First-principles data

According to hybrid DFT (HSE06), fluorine interstitial defect in amorphous In-Ga-Zn oxide of metal composition In:Ga:Zn = 1:1:2 (at a site where it rests at charge -1 as a fluoride ion, with F bonded to Zn at 2.18 Å, Zn at 2.19 Å, In at 2.35 Å, Zn at 2.37 Å, Fermi level at the conduction band minimum, against ½F2) (remark: a learned potential made the glass; not checked against measurements; one site in one model) has a defect formation energy, q = -1 of -3.13 eV.
At the rev-vdW-DF2 level, Hf(CH3O)(MeCp) adsorbed on Si-terminated HfSi(210) (axes b < c < a) (remark: this method missed its lab check) shows an E_f (vs. Hf(s), CH4(g), H2O(g), H2(g)) of 3.41 eV.
According to hybrid DFT (HSE06), extra H atom at an interstitial site near the amorphous Al2O3/amorphous SiO2 interface (within amorphous SiO2, 4.7 Å off interface 1, attached to 1 O in charge state q = +1, to 1 Si in charge state q = -1, electron chemical potential at the VBM of a-Al2O3, H2 molecules as reference) (remark: one site in one model; includes a wider rearrangement of the stack; not checked against measurements) has a formation energy (q = +1) of -3.00 eV.
At the rev-vdW-DF2 level, Hf(NH3)CpCl3 adsorbed on Hf/N-terminated HfN(100) (remark: this method missed its lab check; an adsorbate's ring lies on the surface, and has nearly left its metal) shows a formation energy w.r.t. Hf(s) + CH4(g) + HCl(g) + NH3(g) + H2(g) of -4.05 eV.
At the HSE06 (relaxed in HSE06) level, an H-occupied O vacancy in amorphous In-W oxide with In:W = 5:1 (mean over sites, Fermi level at the conduction band minimum, against ½O2 and ½H2) (remark: a learned potential made the glass; not checked against measurements; single trapped electrons weren't searched, and may be lower in hybrids) shows a defect formation energy, q = +1 of 3.30 eV.
According to rev-vdW-DF2, CF3C(O)O on Ir(111) with 5.8 preadsorbed O atoms per nm² (slab cell with a surface area of 1.03 nm²) (remark: this method missed its lab check on clean surfaces) has a formation energy ΔEf with respect to gaseous H2O, CH4, HF and H2 of 3.80 eV and a change in adsorption energy relative to the clean surface (positive = weaker binding) of 0.04 eV.
According to hybrid DFT (HSE06), extra O atom at an interstitial site near the amorphous HfO2/amorphous In2O3 interface (site 5.0 Å deep on the a-In2O3 side of interface 2, coordination 2 In + 1 O for q = +2, 3 In for q = -2, EF at the a-In2O3 VBM, chemical potential from molecular O2) (remark: one site in one model; its depth differs with its charge; not checked against measurements) has a formation energy (q = +2) of -2.33 eV.
According to HISS, N-on-O substitutional defect near the amorphous Al2O3/amorphous InGa3Zn2O8 heterointerface (5.2 Å into the amorphous Al2O3 from interface 1, at a site bonded to 4 Al, Fermi level at the VBM of amorphous InGa3Zn2O8, against N2 molecules and O2 molecules) (remark: one site in one model; not converged with the cell's size; not checked against measurements) has a formation energy (q = +1) of 3.05 eV.
According to DFT (r2SCAN), oxygen interstitial (O_i) in amorphous In-Zn oxide with In:Zn = 1:3 (at a site where it sits at charge 0 as a peroxide ion, one O bonded to Zn at 1.98, 2.04 and 2.42 Å, the other O to Zn at 1.98 and 2.04 Å, EF at the CBM, referenced to ½O2) (remark: a learned potential made the glass; not checked against measurements, and a related check on crystals missed; a single hole may be bound too weakly; one site in one model; includes a lasting rearrangement of the glass) has a defect formation energy, q = -1 of 0.28 eV.
At the RPBE//rev-vdW-DF2 level, Ni(tmeda)(CH3)Cl adsorbed on Al-terminated NiAl(100) (tmeda: tetramethylethylenediamine) (remark: the same calculation in rev-vdW-DF2 missed its lab check; a bond is so stretched that an adsorbate may be little more than its pieces) shows a formation energy w.r.t. Ni(s) + CH4(g) + NH3(g) + HCl(g) + H2(g) of 5.92 eV.
At the r²SCAN+rVV10//rev-vdW-DF2 level, AlH(CH3)2Cl adsorbed on Al-terminated Ni2Al3(10-11) (remark: the same calculation in rev-vdW-DF2 missed its lab check) shows an E_f (vs. Al(s), CH4(g), HCl(g), H2(g)) of -2.06 eV.
At the DFT (r2SCAN) level, a Ge vacancy near the HfO2/Ge(001) interface (3.2 Å into the Ge from interface 1, upper (001) face of Ge against HfO2, site bonded to 4 Ge, EF at the Ge VBM, vs. Ge) (remark: one site in one model; includes a wider rearrangement of the stack; not checked against measurements) shows a formation energy (q = 0) of 1.29 eV.